Computed values

According to r²SCAN on r²SCAN+rVV10 geometries, one HF molecule in amorphous GeSe2 (at one cell's bottleneck, centred 2.61 Å from the nearest atom of the undisturbed glass, closest contact H to Se 2.14 Å) (remark: not checked against measurements; a learned potential made the glass) has a permeation activation energy EP (maximum along the most favorable pathway through the glass, measured from the free gas) of 0.10 eV and a bottleneck energy of the easiest diffusion path through the glass, relative to the most stable site of 0.41 eV.

According to r²SCAN+rVV10, Zr-site co-substituted BaZrO3 perovskite (1 In + 1 Ta, 8-f.u. cell) (lowest-energy config. found, stress = 0, SG P-1, pseudocubic a ≤ b ≤ c) (remark: this method missed its lab check; its symmetry isn't settled) has an ω_soft (E ∥ a) of 102 cm-1, an ω_soft (E ∥ b) of 111 cm-1, a soft TO mode frequency for E ∥ c of 107 cm-1, a soft-mode fraction of the ionic dielectric tensor component ε_ion,aa of 0.10, a b-axis soft-mode contribution normalized to the b-axis ionic dielectric constant of 0.32 and a relative weight of the soft mode in the phonon part of the permittivity (E ∥ c) of 0.18.

According to RPBE-D3(0) on r²SCAN+rVV10 geometries, one O atom on free-standing graphene with a divacancy whose 4 rim atoms are replaced by O (remark: barely checked against measurements; a lower site may be missing) has an atomic binding energy at the strongest binding site (free-atom reference, exothermic positive) of 3.34 eV, an E_ads(½ O2) at the deepest site of -0.46 eV and an energy of the deepest site relative to adsorption on the pristine sheet of -1.52 eV.

At the harmonic transition-state theory on r²SCAN+rVV10//rev-vdW-DF2 level, the surface reaction SiH3CH3_ads → CH3_ads + SiH3_ads over W(110) (remark: the same calculation in rev-vdW-DF2 missed its lab check on barriers; it probably has a faster way to split) shows a log10(kf/s⁻¹) at 200 °C of 0.7, a log10(kf/s⁻¹) at 300 °C of 2.8, a log10(kf/s⁻¹) at 400 °C of 4.3, a log10 of the reverse reaction rate per site in s⁻¹ at unit coverages and 300 °C of 2.7 and a log10 of the reaction probability per gas-surface collision at 300 °C of 0.0.

At the HSE06 on r²SCAN geometries level, a Zn atom (bonded to 4 O; 2.80 Å from the defect) at interstitial H (charge +1; as a hydroxyl; nearest metals Zn at 2.5 Å, Zn at 2.5 Å, Zn at 2.5 Å, Zn at 2.6 Å and Zn at 2.8 Å) in In-Ga-Zn oxide (amorphous, 5:1:6 metal atomic ratio) (remark: such values missed their lab check; a learned potential made the glass; includes a lasting rearrangement of the glass) shows a ⁶⁷Zn quadrupolar coupling constant C_Q of 24.7 MHz.

At the r²SCAN+rVV10//rev-vdW-DF2 level, CH3CH2OH on the methylcyclopentadienyl-modified Rh(111) slab (initial MeCp surface density 1.9 per nm²) (surface cell area 1.57 nm²) (remark: the same calculation in rev-vdW-DF2 missed its lab check on clean surfaces; the slab's lower magnetic state isn't used; the clean surface's cell may differ in width; it binds differently on the clean surface) shows a change in E_ads with respect to the pristine surface (positive = less strongly bound) of 0.16 eV.

According to RPBE on r²SCAN geometries, Zr-for-Ta substitution in amorphous Ta40W35Si25 (site average) (remark: not checked against measurements; a learned potential made the glass; only 2 sites gave a value; sites were chosen for an easy hop of the host's atom) has a binding energy to a neighboring Ta vacancy (positive = attractive) of 0.40 eV, an energy barrier for hopping into an adjacent Ta vacancy of 0.49 eV and an activation energy of the vacancy hop relative to that of Ta itself (difference in barriers minus vacancy binding) of -0.75 eV.

At the r²SCAN-D4/SMD//B3LYP-D4 level, the aqueous cleavage of the Si-O bond of Si(OSiH3)F2-OSiH3 (a cluster model of SiO2) by acid hydrolysis with H3O⁺ (1 further explicit water, etchant at 1 mol/L, associative path) (remark: this method missed its lab check; with so few waters the separated reactants lie too high, so the etchant seems too reactive) shows a Gibbs free energy of the reactant complex relative to the separated reactants at 25 °C of 40.4 kJ mol⁻¹, a relative free energy ΔG of the adduct IM1 at 25 °C (separated reactants taken as zero) of 89.1 kJ mol⁻¹, a relative free energy of the second transition structure (H transfer) at 25 °C, with the sum of the isolated reactants set to zero of 104.9 kJ mol⁻¹, a Gibbs free energy of the second intermediate (adduct) relative to the separated reactants at 25 °C of 92.7 kJ mol⁻¹, an Int3 adduct free energy vs. free reactants (25 °C) of 93.3 kJ mol⁻¹ and a free energy of the third activated complex (H transfer) relative to the sum of the individual reactant free energies at 25 °C of 102.0 kJ mol⁻¹.

At the r²SCAN level, an O atom (bonded to 1 Ga and 3 Zn; 3.70 Å from the defect) at interstitial H (charge +1; as a hydroxyl; nearest metals Ga at 2.3 Å, Zn at 2.4 Å, Zn at 2.5 Å, Ga at 2.7 Å and Ga at 2.8 Å) in a-GaZnO (Ga:Zn = 1:1) (remark: such values missed their lab check; a learned potential made the glass) shows a ¹⁷O NMR quadrupolar coupling parameter C_Q of 1.14 MHz and an EFG tensor asymmetry of 0.89.

At the HSE06 level, O-deficient site (V_O) with added F close to the a-La2O3/a-SiO2 interface (at a depth of 1.8 Å in amorphous La2O3 from interface 1) (remark: one site in one model; not checked against measurements) shows a binding energy with respect to atomic F (positive = exothermic binding), q = 0 → 0 of 7.12 eV.

According to r²SCAN+rVV10 + harmonic transition-state theory, an O dangling bond (backed by two Al) near the interface of amorphous Al2O3 on monolayer MoS2 (1.6 Å into the amorphous Al2O3 from interface 1, total charge 0, reaction: O-H + H′2 → O-H′ + HH′) (remark: one path at one site in one model; an end point may not be fully relaxed; more than one step, with one saddle converged; the path dips below its start; only H's modes are counted; no tunnelling; not checked against measurements) has a forward-rate isotope ratio, H over D, at T = 125 °C of 3.6 and a forward-rate isotope ratio, H over D, at T = 400 °C of 2.4.

At the HSE06 ΔSCF level, a Si atom (bonded to 1 O at 1.62 Å and 3 N at 1.73 to 1.79 Å; bonded to the added O; 3.1 Å into the amorphous Si3N4 from the interface) at interstitial O (charge 0; 2.9 Å into the amorphous Si3N4 from the interface) in a stack of layer of SiO2 on top of Si3N4 (remark: atoms' shifts narrowly missed their lab check; one small model of the interface; atoms move off their sites; the frozen core made Si's shifts 12% too large in test molecules) shows a Si 2p chemical shift relative to the same atom in the absence of the defect of 0.34 eV.